Task: estimate the r2SCAN on HSE06 geometries result for $\mathrm{La_{Zr}}$-$\mathrm{N_{O}}$ in HfZrO$_4$ in Pc, no. 7 (polar orthorhombic phase, Hf and Zr in alternate (001) planes, charge +1, spin 1/2, on the O site with 2 Hf and 2 Zr at a mean 2.19 Å, about C1 symmetry, nucleus: Zr with 6 O at 1.97 to 2.25 Å and 1 N at 2.17 Å, 2.17 Å from the atom with the most spin) (remark: the sign means little, as η is near 1).
Answer: ⁹¹Zr quadrupole coupling constant C$_Q$ 39.0 MHz

Q: What does PBEsol on HSE06 geometries give for $\mathrm{Si_{Zr}}$-$\mathrm{Si_{Zr}}$ in monoclinic ZrO$_2$ in P2$_1$/c, no. 14 (charge -1, spin 1/2, about C1 symmetry, nucleus: Zr with 7 O at 2.07 to 2.26 Å, 3.37 Å from the atom with the most spin) (remark: not checked against measurements; this charge is never the stable one)?
A: The ⁹¹Zr quadrupole coupling constant C$_Q$ is -18.1 MHz.